{"formula": "Nb8Au", "sg": "I4/mmm", "case": "+1% (001) biaxial strain", "xc": "HSE12s", "density of states within about 0.2 eV of the Fermi level [states/eV per atom]": 0.753, "energy relative to the unstrained cell [meV/atom]": 2.900, "mean in-plane stress, positive in tension [GPa]": 2.543}
{"formula": "La4RuNi3", "sg": "Pmm2", "xc": "DFT-PBEsol", "density of states within about 0.2 eV of the Fermi level [states/eV per atom]": 0.725, "shear modulus (Hill average) [GPa]": 13.32, "Young's modulus (Hill average) [GPa]": 37.44, "Poisson's ratio (Hill average)": 0.405, "longitudinal speed of sound in a polycrystal [km/s]": 3.244, "transverse speed of sound in a polycrystal [km/s]": 1.294}